Calculated properties

## MAX-phase Zr2InN
r2SCAN results
cell volume per atom: 17.5 Å³ per atom

## Nb2MoO8 in P1
HSE06 results
magnetization M: 0.00 μB per atom

## TaIr2Zn in I4/mmm
r2SCAN results
magnetization M: 0.00 μB per atom

## Zr6ON2 in Pnnm
r2SCAN results
formation energy from the elements: -1.55 eV per atom

## Nb6ReAu in Pm-3, (2 2 1) face
r2SCAN results
surface formation energy: 2.70 J/m2

## NdCoGaH in P4/nmm
r2SCAN results
bulk modulus: 80 GPa

## Na6Ca3U2O12 in C2
HSE06 results
calculated band gap: 3.77 eV

## Zn4Te3Se in P-43m
an optimally tuned hybrid with spin-orbit coupling results
calculated band gap: 2.22 eV

## CaHf3N4 in I4/mmm
r²SCAN+rVV10 results
cell volume per atom: 11.9 Å³ per atom

## scandium monochloride in Fm-3m, nonmagnetic calculation
r2SCAN results
cell volume per atom: 17.7 Å³ per atom

## Sr3CaO4 in Pm-3m
HSE06 results
calculated smallest direct gap: 4.86 eV
calculated band gap in the presence of spin-orbit coupling: 4.83 eV

## ErCu2Ge2 in I4/mmm
r2SCAN results
cell volume per atom: 16.4 Å³ per atom

## TbNi2P2 in I4/mmm
r2SCAN results
remark: 4f moments left out
magnetization M: 0.00 μB per atom

## Na2Ni2B12O21 in C2/c
r2SCAN results
bulk modulus: 64 GPa

## Zr3CBi in Cmcm
r2SCAN results
shear modulus: 65 GPa
Young's modulus of elasticity: 166 GPa

## Mg2Ga2SeS4 in P-3m1
a fit to the RPA's screening (on r²SCAN's bands) results
screening wave vector: 1.25 Å⁻¹

## Ba2Y2O5 in C2/m, point defect Br_i
r2SCAN results
remark: with the framework broken
single-atom bromine binding energy in the host: -2.32 eV

## Ca2CdAs2 in Cmc21
r2SCAN results
r2SCAN high-frequency relative permittivity: 9.18

## K2NiF4-type barium orthoplumbate
r²SCAN+rVV10 results
degree of elongation of the equilibrium particle shape: 1
flatness of the equilibrium crystal shape: 1.09
Wulff area fraction of the main facet family: 33 %
mean surface energy of the equilibrium morphology: 0.91 J/m2
5 nm particle formation energy: -2.157 eV per atom
Wulff shape sphericity Ψ: 0.901

## Nb2Se in P4/nmm
r²SCAN+rVV10 results
degree of elongation of the equilibrium particle shape: 1
flatness of the equilibrium crystal shape: 5.37
Wulff area fraction of the main facet family: 70 %
mean surface energy of the equilibrium morphology: 0.636 J/m2
5 nm particle formation energy: -0.481 eV per atom
Wulff shape sphericity Ψ: 0.61

## lithium oxalate in P2_1/c, (2 1 -1) face
r2SCAN results
surface formation energy: 0.31 J/m2

## Y3Si2 in P4/mbm, (2 0 1) face
r2SCAN results
work function φ: 3.59 eV

## Sc2MgO in R-3m, point defect C_i
r2SCAN results
change in total cell magnetisation on addition of one carbon atom: 0.00 μB

## Hf4InN in P2/m
PBEsol results
formation energy from the elements: -0.72 eV per atom